## RhPd₃Cu₁₂ (P4/mmm)
r²SCAN results
mean imaginary dielectric constant ε₂ due to interband transitions at wavelengths of 800 to 2500 nm: 25

## YNbB4 (P6/mmm)
r²SCAN results
incompressibility: 225 GPa

## Ca2PdPt4Ge3 (P-4m2)
r²SCAN results
real part of the relative permittivity at 633 nm: -5.7
Im(ε) at 633 nm: 17

## K₃SnF₇ (Cm)
r²SCAN results
average volume per atom: 17.0 Å³/atom

## FeRu3 (Pmmn)
r²SCAN results
EFG tensor eigenvalue V_zz for Fe: -0.81 ×10²¹ V/m²
η_Q(Fe): 0.43

## Ba₄B₁₁O₂₀F (Cmc2₁)
r²SCAN results
mean atoms-in-molecules (AIM) charge on Ba: 1.70 e
mean atoms-in-molecules (AIM) charge on B: 2.43 e
mean atoms-in-molecules (AIM) charge on O: -1.63 e
mean atoms-in-molecules (AIM) charge on F: -0.85 e

## CuV₃(PO₄)₆ (R3)
r²SCAN results
modulus of rigidity (G): 46.5 GPa
Young's modulus: 113 GPa
Poisson ratio (ν): 0.21
density ρ: 3.10 g cm⁻³
modulus of hydrostatic compression: 64.9 GPa
universal anisotropy index (5G_V/G_R + K_V/K_R − 6): 0.53

## Y₃Cu₉Zn₂ (Immm)
r²SCAN results
formation energy from the elements: -0.22 eV/atom

## Ti₂In₂C (R3̄m)
r²SCAN results
volume-specific absorption cross-section σ_abs/V of a small sphere in H₂O (400–700 nm): 12 μm²/μm³
volume-specific absorption cross-section σ_abs/V of a small sphere in H₂O (700–1350 nm): 4.3 μm²/μm³

## ZrMn2P2 (I4/mmm)
r²SCAN results
average volume per atom: 13.6 Å³/atom

## ZnFe₂(SeO₃)₄ (Pc)
r2SCAN+U shifted to the HSE06 gap results
long-wavelength refractive index: 1.95
high-frequency relative permittivity: 3.80
refractive index at 589 nm: 2.02
birefringence in the long-wavelength limit: 0.032
birefringence (λ = 589 nm): 0.033
reciprocal dispersive power: 18

## La₃Ir₂Ge₇ (Cmmm)
r²SCAN results
real part of the relative permittivity at 633 nm: 3.6
Im(ε) at 633 nm: 22

## SbAs (antimony arsenide) (C2/m)
r2SCAN+rVV10 results
⟨V_Bader⟩(Sb): 28.9 Å3
⟨V_Bader⟩(As): 25.8 Å3

## CaAuScS₃ (Cmcm)
r²SCAN results
nearest-neighbour Au–S distance: 2.30 angstrom
nearest-neighbour Sc–S distance: 2.59 angstrom
nearest-neighbour Ca–S distance: 2.76 angstrom

## Mn₂P₂O₇ (manganese(II) pyrophosphate) (P2₁/c)
r2SCAN+U results
bandgap pressure coefficient α_P: 11.6 meV/GPa
calculated bandgap volume deformation potential α_V: -1.34 eV
calculated volume deformation potential of the minimum direct band gap: -1.36 eV
log-log slope of magnetic moment versus volume: 0.02
modulus of hydrostatic compression: 115 GPa

## La₆GeSb₂Te₃ (C2/m)
r2SCAN+rVV10 results
La 5d partial density of states at the Fermi level per eV per La atom: 0.58
La 4f partial density of states at the Fermi level per eV per La atom: 0.083
Ge 4s partial density of states at the Fermi level per eV per Ge atom: 0.001
Ge 4p partial density of states at the Fermi level per eV per Ge atom: 0.10
Sb 5s partial density of states at the Fermi level per eV per Sb atom: 0.002
Sb 5p partial density of states at the Fermi level per eV per Sb atom: 0.078

## CuAg2 (I4/mmm)
r²SCAN results
number of 3d electrons per copper atom in filled states: 9.8
barycentre of the filled part of the Cu 3d band referenced to the Fermi energy: -2.86 eV
number of 4d electrons per silver atom in filled states: 9.9
barycentre of the filled part of the Ag 4d band referenced to the Fermi energy: -4.82 eV

## RbSbSeO₆ (P312)
r²SCAN results
number of 4p electrons per selenium atom in filled states: 1.5
occupied Se 4p band centre relative to the VBM: -5.68 eV
number of 2p electrons per oxygen atom in filled states: 4.9
occupied O 2p band centre relative to the VBM: -1.99 eV

## vanadium dioxide(B) (C2/m)
r2SCAN+U results
stiffness matrix element C46: -6.9 GPa

## PtAu₂Sn₆ (P3̄1m)
r²SCAN results
modulus of rigidity (G): 23.2 GPa
Young's modulus: 63.3 GPa
Poisson ratio (ν): 0.37
density ρ: 9.51 g cm⁻³
modulus of hydrostatic compression: 77.6 GPa
universal anisotropy index (5G_V/G_R + K_V/K_R − 6): 2.7

## YZn2Ge2 (Cmcm)
r²SCAN results
nearest-neighbour Zn–Ge distance: 2.58 angstrom
nearest-neighbour Ge–Ge distance: 2.81 angstrom
nearest-neighbour Y–Ge distance: 2.95 angstrom

## C₁₀H₆CuN₄O₄ (P2₁/c)
HSE06 results
calculated bandgap: 3.66 eV

## Mn₂Ir₅GaB₂ (P4/mbm)
r²SCAN results
N(E_F) with SOC: 0.25 per eV per atom

## Fe₅Ni₄Cu (P1̄)
r2SCAN + SOC results
magnetic anisotropy energy density: 1.11 MJ/m³
anisotropy energy E_ani: 0.087 meV per magnetic atom
magnetocrystalline anisotropy field μ₀H_A: 1.6 T
hardness parameter κ: 0.66
theoretical maximum energy product: 628 kJ/m³
spin magnetisation: 1.78 T

## MgMn₂I₆ (C2/m)
r2SCAN+U+rVV10 results
nearest-neighbour Mg–I distance: 2.92 angstrom
nearest-neighbour Mn–I distance: 2.92 angstrom

## Ni8Zn36Ga5 (P-43m)
r²SCAN results
number of 4p electrons per gallium atom in filled states: 3.1
barycentre of the filled part of the Ga 4p band referenced to the Fermi energy: -4.48 eV

## Ca₂LaGeN (P4/mmm)
r²SCAN results
EFG tensor eigenvalue V_zz for N: -2.02 ×10²¹ V/m²
η_Q(N): 0.00
abs(C_Q) for N: 1.00 MHz
highest-frequency N NQR line: 0.750 MHz

## CuInSnS₄ (Imma)
r2SCAN + SOC results
valence-band spin-splitting energy: 0.00 meV
VB spin-splitting coefficient α: 0.00 eV Å
spin splitting of the conduction band: 0.00 meV
linear spin-splitting coefficient of the conduction band: 0.00 eV Å

## Zr₄AlC₂P (P6̄m2)
r²SCAN results
formation energy from the elements: -0.98 eV/atom

## Sr2HfPd3Sb4 (P-4m2)
r²SCAN results
EFG tensor eigenvalue V_zz for Sr: 1.38 ×10²¹ V/m²
η_Q(Sr): 0.53
abs(C_Q) for Sr: 10.2 MHz
highest-frequency Sr NQR line: 1.66 MHz
EFG tensor eigenvalue V_zz for Hf: 4.57 ×10²¹ V/m²
η_Q(Hf): 0.00

## Sc₄Ir₃ (R3̄m)
r²SCAN results
N(E_F) with SOC: 0.54 per eV per atom
E_coh with spin-orbit coupling: 6.01 eV/atom

## Ca₃La₂Ir₂ (C2/m)
r²SCAN results
ρλ along the worst axis: 52.4 ×10⁻¹⁶ Ω m²